Calculated properties

[r2SCAN] L12 LaSn3 (Pm-3m): resistivity at 300 K = 26.6 μΩ cm [lab value: resistivity 19.5 μΩ cm (AuCu3 type, single crystal, 300 K, four-probe dc)]